Simulation summary

compound; space group; system; theory; result
Al2CS; I-42d; -; GW (G0W0 from HSE06); calculated min. direct gap 2.822 eV
Ir2ZnGe; P4/mmm; -; rev-vdW-DF2; mean atomic volume 14.1 Å³/atom
Mg2Pd3Sb; P-3m1; under biaxial strain of +2.4% in the (0001) plane; PET-MAD-S 1.6 (machine-learned potential); lowest optical phonon frequency at Γ (imaginary shown as negative) 57.11 cm⁻¹
GeSiC2; R3m; -; LDA; calculated min. direct gap 2.096 eV